Computed values

Q: What does r²SCAN give for alpha-I3InO9?
A: The rms displacement along one axis at 298 K (In) is 0.104 Å, the rms displacement along one axis at 298 K (I) is 0.114 Å and the rms displacement along one axis at 298 K (O) is 0.140 Å.